First-principles data

* TiNb₅Sb₂ (space group P4̄m2, No. 115): r²SCAN electronic DOS in a window of about ±0.2 eV centered on the Fermi energy 0.918 states/eV per atom